DFT results

Compound & Space group & Case & Method & Remark & Result \\
\hline
K4CdCl6 & R-3c & +3% biaxial strain in the (0001) plane, other dimensions held & MACE-MPA-0 (machine-learned potential) & - & energy relative to the unstrained cell 6.013 meV/atom; mean in-plane stress, positive in tension 0.975 GPa \\
CoAg & P21/m & - & EAM (force field) & doubtful & bulk modulus 138 GPa \\
sodium monouranate & Cmmm & - & revPBE0 & - & calculated band gap 4.87 eV \\
RuPd$_{2}$NiSi$_{4}$ (ruthenium palladium nickel silicide) & Pm & +1% uniaxial strain along [010] & DFT (r2SCAN) & - & longest distance from Ru to its first shell of neighbours 2.508 Å; mean transverse strain -0.308 % \\
TbTe & Fm-3m & -1% biaxial strain in the (110) plane & DFT (PBEsol) & - & density 8.280 g/cm³; mean distance to the nearest neighbour 3.043 Å; shortest distance from Te to its first shell of neighbours 3.043 Å; longest distance from Te to its first shell of neighbours 3.073 Å \\
HfCuIn intermetallic & P$\bar{6}$2m & - & WC & - & density of states within about 0.2 eV of the Fermi level 0.326 states/eV per atom \\
SrCa2In2As4 & P1 & Cm order & DFT (PBEsol) & - & energy relative to the C2/m order -5.530 meV/atom \\
CuZnGa$_{2}$ intermetallic & Cmcm & - & DFT (r2SCAN) & - & lattice constant a 3.820 Å; lattice constant b 8.621 Å; lattice constant c 7.434 Å; density 7.281 g/cm³; mean distance to the nearest neighbour 2.483 Å; shortest distance from Cu to its first shell of neighbours 2.457 Å \\